DFT results

tetragonal KAuH3 (#139), start: HSE06 by GW (G0W0@HSE06) -> calculated E_g 3.25 eV